Calculated properties

monoclinic Sr₄Te₂SeS in P2/m, monoclinic was studied in r²SCAN+rVV10, where its electron m* at 12° relative to [101̄] equals 0.39 mₑ, its electron m* (∥ b) equals 0.40 mₑ and its electron m* at 12° relative to [101] equals 0.41 mₑ.
Within HSE06 hybrid DFT, tetragonal Rb₃Hg₂Cl₇ in I4/mmm, tetragonal is found to have a calculated smallest direct gap of 2.99 eV, a calculated band gap with SOC of 1.55 eV and a calculated smallest same-k valence-to-conduction gap with SOC of 2.94 eV.
orthorhombic PrMnO₃ was studied in r²SCAN+U, where its avg. Bader charge (Pr) equals 2.22 e, its avg. Bader charge (Mn) equals 1.80 e and its avg. Bader charge (O) equals -1.34 e.
La6CuGa5 in Cmmm was studied in r2SCAN meta-GGA, where its imaginary part of the interband dielectric function at 3 eV equals 10 and its imaginary part of the interband dielectric function at 5 eV equals 7.1.